According to r2SCAN+rVV10, the reaction MoO2Cl2 → MoOCl2* + O* at a full inhibitor layer of butanal (bound by butanal → C4H7O* + ½ H2; 3.8 per nm²) on clean Ru(0001) surface (surface cell area 1.57 nm²) (remark: not checked against measurements; a higher saddle may lie on the way; an unconfirmed saddle; the inhibitors move aside, over an unknown barrier) has a transition-state energy (relative to the separated reactants) of -1.15 eV, an activation barrier (from the adsorbed state) of 0.37 eV and a shift of the transition-state energy by the inhibitor (inhibited less uninhibited surface, each at its best site) of 1.92 eV. According to transition-state theory on r2SCAN+rVV10, the reaction Ru(tmm)(CO)3 → Ru(tmm)(CO)2* + CO* (Ru(tmm)(CO)3 = tricarbonyl(trimethylenemethane)ruthenium) at a full inhibitor layer of benzenethiol (bound by PhSH → C6H5S* + ½ H2; 5.4 per nm²) on clean Cu(111) surface (10 Pa gas pressure, 1.48 nm² cell) (remark: not checked against measurements; a surface atom is drawn up, over an unknown barrier; from a constrained structure, not a true saddle; with estimated vibrations) has a log10 of the prefactor of the reaction from the adsorbed state in s⁻¹ (250 °C) of 12.6, a log10 of the rate constant of the reaction from the adsorbed state in s⁻¹ (250 °C) of -17.9 and a log10 of the reaction probability per collision (250 °C) of -32.7. At the transition-state theory on ωB97M-V//r2SCAN+rVV10 level, the reaction RuCp2 → Ru(C5H5)* + C5H5* (RuCp2 = bis(cyclopentadienyl)ruthenium) on OH-terminated monoclinic HfO2(-111) (2.3 terminal and 2.3 bridging OH nm⁻²) (10 Pa gas pressure, 1.31 nm² cell) (remark: r2SCAN+rVV10 missed its lab check on sticking probabilities; the adsorbed and transition states count from slightly different forms of the surface; with estimated vibrations) shows a log10 of the rate constant of the reaction from the adsorbed state in s⁻¹ (250 °C) of -7.4. According to transition-state theory on r2SCAN+rVV10, the reaction Hf(NMe2)4 → C8H23HfN4* + H* (by C-H scission; Hf(NMe2)4 = tetrakis(dimethylamido)hafnium) at a full inhibitor layer of FC6H4NH2 (bound by FC6H4NH2 → C6H5NF* + ½ H2; 2.7 per nm²) on bare W(110) (1.48 nm² cell, gas at 10 Pa) (remark: not checked against measurements; a product has no bond to the surface, and might desorb; other bonds change too; with estimated vibrations) has a log10 of the net rate per site in s⁻¹, ignoring competing reactions (150 °C) of 4.1, a log10 of the net rate per site in s⁻¹, ignoring competing reactions (250 °C) of 4.1 and a log10 of the net rate per site in s⁻¹, ignoring competing reactions (350 °C) of 4.0. At the r2SCAN+rVV10 level, the reaction O-H* + Ni(dmap)2 → O-Ni(dmap)* + Hdmap (Ni(dmap)2 = bis(1-dimethylamino-2-propoxo)nickel) on amorphous SiO2 with 4.1×10¹⁴ OH/cm² (surface cell area 1.45 nm²) (remark: this method missed its lab check on barriers; a spin crossing wasn't calculated; a structure isn't fully relaxed; an unconfirmed saddle; its electronic state is in doubt; one patch of a glass that a learned potential made; the path was followed in a higher electronic state; the slab has a lower form) shows an activation barrier (from the adsorbed state) of 0.46 eV and a transition-state energy (relative to the separated reactants) of -1.51 eV. At the transition-state theory on r2SCAN+rVV10 level, the reaction F* + MoOCl4 → Cl* + MoOFCl3 on fluorine-terminated TiN(111) with fluorine on every site that the next nitrogen layer would occupy (10 Pa gas pressure, 0.93 nm² cell) (remark: this method missed its lab check on sticking probabilities; a lower path may exist; a structure isn't fully relaxed; an upper limit; includes a rearrangement of the surface; its electronic state is in doubt; other bonds change too; the path was followed in a higher electronic state; the product isn't quite the equation's; the saddle may be that of another motion; with estimated vibrations) shows a log10 of the net rate per site in s⁻¹, ignoring competing reactions (150 °C) of 4.2, a log10 of the net rate per site in s⁻¹, ignoring competing reactions (250 °C) of 4.2, a log10 of the net rate per site in s⁻¹, ignoring competing reactions (350 °C) of 4.1 and a log10 of the net rate per site in s⁻¹, ignoring competing reactions (450 °C) of 4.0.